{"formula": "MgZrNi4", "sg": "F-43m, no. 216", "xc": "r2SCAN meta-GGA", "G [GPa]": 78, "elastic modulus [GPa]": 201}
{"formula": "CdGa2SiAs4", "sg": "I-42m", "xc": "r²SCAN+rVV10", "G [GPa]": 41, "elastic modulus [GPa]": 103}